Simulation summary

monoclinic InSbSe₄ [P2/c]
functional: rVV10
atomic volume: 28 A^3/atom

rhombohedral HgCdSTe [R3m], +1% (0001) biaxial strain
functional: Stillinger-Weber (force field)
atomic volume: 29 A^3/atom